## hexagonal Ti5Si3 (P6_3/mcm), Br bound to the Si vacancy, Br with 9 Ti and 2 Si neighbors, incl. vacancy formation, μ_Br from HBr with H2 released, μ_Si from pure Si
r²SCAN results
remark: not checked against measurements
solution energy (without zero-point energy): 2.39 eV
solution energy (with zero-point energy): 2.40 eV

## interstitial Mg in amorphous Ru50Ti50, largest-void insertion with ionic relaxation, mean of the per-site values
r²SCAN results
remark: not checked against measurements; a learned potential made the glass
solution energy (against bulk Mg): 0.72 eV
solution energy at the easiest hop's saddle (against bulk Mg): 1.52 eV